formula, system, functional, remark, result
"In-Ga-Zn oxide (amorphous, 1:4:1 metal atomic ratio)", "O atom (bonded to 3 Ga; 2.62 Å from the defect) at an O vacancy (charge +2; the missing O was bonded to 2 Ga and 1 Zn; nearest metals Ga at 1.6 Å, Ga at 2.4 Å, Zn at 2.7 Å, Ga at 3.0 Å and Ga at 3.5 Å)", r2SCAN, such values missed their lab check; a learned potential made the glass; includes a lasting rearrangement of the glass, quadrupole coupling C_Q of ¹⁷O 6.84 MHz; field-gradient asymmetry η 0.27
gas-phase ligand exchange MoHCp(CO)3 + AlCl3 → MoHCl(CO)3 + AlCpCl2, -, ωB97X-D3(BJ), -, Mo-C distance (reacting bond in the first reactant) 2.31 Å; Mo-C Mayer bond order (reacting bond in the first reactant) 1.96; Hirshfeld charge on the Mo in the first reactant 0.30 e; Al-Cl distance (reacting bond in the second reactant) 2.07 Å; Al-Cl Mayer bond order (reacting bond in the second reactant) 1.27; Hirshfeld charge on the Al in the second reactant 0.54 e